Co segregated at the Σ5 (310)[001] symmetric tilt grain boundary in fcc Rh (1 solute atom per 0.91 nm²) was studied in PBEsol (remark: the same calculation in r2SCAN missed its lab check), where its min E<sub>seg</sub> vs. substitutional solute in bulk Rh (E<sub>seg</sub> < 0: segregation favored) equals -0.19 eV.